| Compound | Space group | System | Theory | Remark | Result |
|---|---|---|---|---|---|
| Hf₂Te₂H₃F | Fmmm | - | PBEsol | doubtful | avg. distance from F to its 2 NNs 2.042 Å |
| SnSiGe₂ | P3m1 | neutral F interstitial defect (Fᵢ), 32-atom supercell | PBE+D3(BJ) | - | theoretical electronic gap between occupied and empty levels 0.000 eV |